Calculated properties

crystal, symmetry, system, experimental value, functional, remark, result
ordered Cd0.5Hg0.5S, P3m1, under biaxial strain of -1.2% in the (10-10) plane, -, DFT (PBEsol), -, lowest zone-center optical phonon frequency (negative if imaginary) 30.36 1/cm
KNbO3, P4mm, -, "KNbO3 (Amm2): electronic permittivity = 4.69, refractive index = 2.3; KNbO3 (orthorhombic, Amm2): size of the birefringence = 0.1789 (single crystal, at 532 nm)", DFT (PBEsol), -, lowest zone-center optical phonon frequency (negative if imaginary) -113.0 1/cm; mean high-frequency relative permittivity 5.803; zero-frequency electronic refractive index (directional average) 2.409; birefringence n∥ − n⊥ relative to the optic axis -0.218
Mo2RuN3, P-6m2, -, -, DFT (PBEsol), -, lowest zone-center optical phonon frequency (negative if imaginary) -183.9 1/cm
cadmium sulfide, P63mc, at the lattice parameters of CdSe, -, DFT (PBEsol), -, lowest zone-center optical phonon frequency (negative if imaginary) 50.05 1/cm
Si3C, P-4m2, -, -, Tersoff (force field), -, lowest zone-center optical phonon frequency (negative if imaginary) 332.4 1/cm
B20 cobalt monosilicide, P213, under biaxial strain of -3% in the (001) plane, -, DFT (PBEsol), -, lowest zone-center optical phonon frequency (negative if imaginary) 203.0 1/cm
TiVMnCo, P4mm, -, -, PET-OMat-S (machine-learned potential), -, lowest zone-center optical phonon frequency (negative if imaginary) 153.1 1/cm
ZnRhP2, R3m, -, -, PET-OMat-S (machine-learned potential), -, lowest zone-center optical phonon frequency (negative if imaginary) 55.19 1/cm
Zr2MnCoSe2, R3m, -, -, MACE-MPA-0 (machine-learned potential), -, lowest zone-center optical phonon frequency (negative if imaginary) 79.40 1/cm
K2GaBO4, F-43m, -, -, r2SCAN meta-GGA, -, lowest zone-center optical phonon frequency (negative if imaginary) -209.3 1/cm
MgGa2GeN4, Pmm2, "+2% biaxial strain in the (001) plane, other dimensions held", -, DFT (PBEsol), -, lowest zone-center optical phonon frequency (negative if imaginary) 142.9 1/cm
Al3PAs2, P3m1, at the lattice parameters of Ga3PAs2, -, DFT (PBEsol), -, lowest zone-center optical phonon frequency (negative if imaginary) 63.83 1/cm
α-yttrium, -, +1.5% [11-20] uniaxial strain, -, r2SCAN meta-GGA, -, lowest zone-center optical phonon frequency (negative if imaginary) 86.42 1/cm
Pd2In2Bi, P3m1, -, -, PET-OMat-S (machine-learned potential), -, lowest zone-center optical phonon frequency (negative if imaginary) 35.19 1/cm
ScInN2, R-3m, -, -, r2SCAN meta-GGA, -, lowest zone-center optical phonon frequency (negative if imaginary) 136.4 1/cm
HfSSe, P3m1, "-3.6% biaxial strain in the (0001) plane, other dimensions held", -, PBE+D3(BJ), -, lowest zone-center optical phonon frequency (negative if imaginary) 111.5 1/cm
wurtzite InN, P63mc, -0.75% biaxial strain in the (10-10) plane, -, GFN1-xTB (tight binding), -, lowest zone-center optical phonon frequency (negative if imaginary) 67.20 1/cm
LiPbN, P42/mmc, at p = 3 GPa, -, DFT (PBE), -, lowest zone-center optical phonon frequency (negative if imaginary) -75.88 1/cm
Ruddlesden-Popper barium orthostannate, I4/mmm, "(001) plane strained biaxially by -3.6%, remaining dimensions unchanged", -, rigid-ion Morse (force field), -, lowest zone-center optical phonon frequency (negative if imaginary) 91.66 1/cm
Pb3ZrHf2O9, P4/mmm, -, -, DFT (PBEsol), -, lowest zone-center optical phonon frequency (negative if imaginary) -125.2 1/cm
chalcopyrite copper indium diselenide, I-42d, at p = 0.5 GPa, -, DFT-LDA, -, lowest zone-center optical phonon frequency (negative if imaginary) 57.07 1/cm
ordered AlP0.5As0.5, R3m, -, -, DFT (PBE), -, lowest zone-center optical phonon frequency (negative if imaginary) 90.29 1/cm
Cu2O, Pn-3m, -, -, vdW-DF-C09, -, lowest zone-center optical phonon frequency (negative if imaginary) 77.87 1/cm
Mo3ReS8, Pmm2, -, -, GFN1-xTB (tight binding), doubtful: it relaxed to a cell whose proportions differ from the given one's by over 8%, lowest zone-center optical phonon frequency (negative if imaginary) 18.29 1/cm
TaSbO5, Cmmm, -, -, PET-OMAD-S (machine-learned potential), -, lowest zone-center optical phonon frequency (negative if imaginary) -155.8 1/cm
TaMoN, I-4m2, -, -, PET-OMAD-S (machine-learned potential), -, lowest zone-center optical phonon frequency (negative if imaginary) 153.1 1/cm
CdSnNAs, R3m, -, -, PET-OMAD-S (machine-learned potential), -, lowest zone-center optical phonon frequency (negative if imaginary) 41.58 1/cm
D019 Ti3Ga, P63/mmc, under biaxial strain of -0.75% in the (0001) plane, -, r2SCAN meta-GGA, -, lowest zone-center optical phonon frequency (negative if imaginary) 145.7 1/cm
NaAlSi, P4/nmm, "+1% biaxial strain in the (110) plane, other dimensions held", -, DFT (PBE), -, lowest zone-center optical phonon frequency (negative if imaginary) 95.33 1/cm
Al2Ta, P6/mmm, -, -, SevenNet-l3i5 (machine-learned potential), -, lowest zone-center optical phonon frequency (negative if imaginary) 139.3 1/cm
Sb2SeTe2, -, "2D sheet, +2.4% in-plane biaxial strain", -, PET-MAD-S 1.6 (machine-learned potential), -, lowest zone-center optical phonon frequency (negative if imaginary) 39.87 1/cm
sinoite (disilicon dinitride oxide), -, at p = 10 GPa, "Si2N2O (sinoite, Cmc21) at ambient pressure: refractive index = 1.85 (at 589 nm, greatest principal value)", DFT (PBE), -, lowest zone-center optical phonon frequency (negative if imaginary) 212.4 1/cm; mean high-frequency relative permittivity 3.447; zero-frequency electronic refractive index (directional average) 1.857